When the point defect Crᵢ in 3C-SiC (charge +1, 5 unpaired electrons, no free-carrier scattering, 1e20 defects/cm³) is calculated with PBEsol (partly with r2SCAN force constants) + T-matrix and Boltzmann transport (remark: the same calculation in r2SCAN missed its lab check on dopants that give free carriers; the defect's scattering is probably a little low; leaves out scattering by the defect's spin or reorientation; may not be converged in the phonon mesh), the κ_lat at room temperature with defect-induced IFC changes alone (defect mass set to zero) is 292 W/mK.